formula & symmetry & theory & result \\
\hline
NiAlCrO4 & P4_1 & r2SCAN+U & spin splitting between the valence band edges 0.71 eV; opposite-spin CBM relative to the overall CBM 1.27 eV \\
Pd4Pt4Ag & I4/mmm & r2SCAN & ħω_p (intraband, unscreened) 5.67 eV; LSPR quality factor −ε′/ε″ (λ = 633 nm) 1.0; total solar absorptance of an opaque surface 22 %; luminous transmittance T_lum for a 10 nm thin film 21 %; hyperbolic bandwidth 0.00 eV; mean imaginary dielectric constant ε₂ due to interband transitions at wavelengths of 800 to 2500 nm 61 \\
Mn2GaC & R3m & r2SCAN + SOC & anisotropy constant K -0.66 MJ/m³; magnetic anisotropy ΔE -0.093 meV per magnetic atom \\
C26H36N2O10Zn & C2 & r2SCAN+rVV10 & electron effective mass along the b axis 6.3 m₀; conduction-band effective mass along the bc-plane normal 19 m₀; c-axis electron effective mass 50 m₀ \\
Pd6GeSb2 & P-62m & r2SCAN & ħω_p (intraband, unscreened) 4.26 eV; lowest of the three principal unscreened plasma energies 4.17 eV; energy of the lowest plasmon mode 15.78 eV; LSPR quality factor −ε′/ε″ (λ = 633 nm) 0.15; total solar absorptance of an opaque surface 41 %; luminous transmittance T_lum for a 10 nm thin film 22 % \\
SrYAgSe3 & Cmcm & r2SCAN+rVV10 & ratio of bulk to shear moduli (K/G) 2.79; compressional wave velocity 3.67 km/s; shear sound velocity 1.81 km/s; mean acoustic wave velocity 2.03 km/s; θ_D 206 K; amorphous limit of the lattice thermal conductivity 0.47 W/mK \\
RbAuPo & Pmma & r2SCAN+rVV10 & theoretical smallest valence-to-conduction band separation at the same k-point 1.10 eV; theoretical SOC-corrected band gap 0.67 eV \\
Li4Dy3BiS8 & R-3m & r2SCAN & mean net atomic charge of Li from Bader analysis 0.91 e; mean net atomic charge of Dy from Bader analysis 1.95 e; mean net atomic charge of Bi from Bader analysis 1.39 e; mean net atomic charge of S from Bader analysis -1.36 e \\
CsCdUI6 & P312 & HSE06 & theoretical bandgap energy 2.12 eV \\
Mg6NiIn3 & Pnnm & r2SCAN & mean Bader basin volume V_Bader of Mg 8.5 Å³; mean Bader basin volume V_Bader of Ni 43.5 Å³; mean Bader basin volume V_Bader of In 40.3 Å³ \\
ScRuIrSi2 & I-4m2 & r2SCAN & Fermi-level DOS including spin-orbit effects 0.31 per eV per atom; E_coh with spin-orbit coupling 6.14 eV/atom \\
FrCuFeF6 & P1 & r2SCAN+U & mean Bader basin volume V_Bader of Fr 40.8 Å³; mean Bader basin volume V_Bader of Cu 8.7 Å³; mean Bader basin volume V_Bader of Fe 7.2 Å³; mean Bader basin volume V_Bader of F 14.3 Å³ \\